DFT results

| compound | space group | system | theory | ionization potential [eV] |
|---|---|---|---|---|
| Si2GeSn | Ama2, #40 | (1 0 0) surface plane, hydrogen-terminated film, 8.0 Å thick | DFT (PBEsol) | 4.6 |
| BaCaAsF | - | (101)-oriented film, approximately 8 Å thick, indexed in the ordered unit cell, with Pb on the outermost Ca sites | PBEsol+D3 | 3.6 |
| Rb2NiS2 | - | (010)-oriented film, approximately 11 Å thick, indexed in the ordered unit cell, with Te on the outermost S sites | DFT (r2SCAN) | 3.8 |
| Cu2TeSe3 | Cc, #9 | (0 1 0) surface plane, thickness t = 11.4 Å | TM | 4.7 |
| rhombohedral chromium(III) chloride | R-3, #148 | two-dimensional crystal, 2-layer | DFT (LDA) | 6.6 |
| Pb2HgS3 | C2/m, #12 | (1 0 0) surface plane, thickness t = 6.0 Å | HISS+SOC | 5.1 |
| AgBi2S3Cl | P2_1/m, #11 | (0 1 0) surface plane, thickness t = 4.0 Å | DFT (LDA) | 5.5 |
| HgTeSe2 | C2/m, #12 | two-dimensional crystal, 2-layer | HSE06+D3 | 5.3 |